Simulation summary

junction between GaAs and AlAs, strained to GaAs0.5P0.5 (110)
functional: HSE06 + spin-orbit coupling
conduction band step from the first layer to the second layer: -0.319 eV
valence band step from the second layer to the first layer: 0.581 eV
theoretical band gap of the first layer: 1.43 eV
theoretical band gap of the second layer: 1.70 eV
expt.: the interface of AlAs with GaAs: valence band offset 0.4 eV (in size, (110) face, GaAs grown on AlAs, approximate, XPS); the interface of GaAs with AlAs: conduction band offset 0.29 eV (AlAs's edge is the higher, 300 K)

Pm-3m VIr3(111) on R-3m Sr3P2O8(0001)
functional: r²SCAN+rVV10
minimum distance across the interface d_min: 2.24 Å
interface dipole potential: 3.96 eV

Fddd TiSi2(001) on P-3m1 La2O2Se(0001)
functional: r²SCAN+rVV10
minimum distance across the interface d_min: 1.73 Å
interface dipole potential: 1.43 eV

junction between MgS and ZnSe, strained to GaAs (001)
functional: HSE06 + spin-orbit coupling
conduction band step from the first layer to the second layer: -0.578 eV
valence band step from the second layer to the first layer: -1.64 eV
theoretical band gap of the first layer: 4.53 eV
theoretical band gap of the second layer: 2.32 eV